Crystal & Symmetry & Functional & Remark & Result \\
\hline
In2Ga2AlN5 & No. 160 & DFT (r2SCAN) & - & volume 12.8 Å³/atom \\
Na2CuPS4 & No. 121 & DFT-PBEsol & doubtful & electron effective mass 0.55 m_e \\